{"compound": "hexagonal ordered In0.5Ga0.5S", "space_group": "P6_3mc, #186", "system": "using the InGaSe2 cell parameters", "method": "PET-OMAD-S+D3(BJ) (machine-learned potential)", "remark": "without LO-TO splitting", "highest Γ-point phonon frequency [cm-1]": 301}
{"compound": "trigonal Cd2ZnS2Se", "space_group": "P3m1, #156", "system": "uniaxial strain ε = +3.6% along [11-20]", "method": "DFT (PBE)", "remark": "without LO-TO splitting", "highest Γ-point phonon frequency [cm-1]": 300}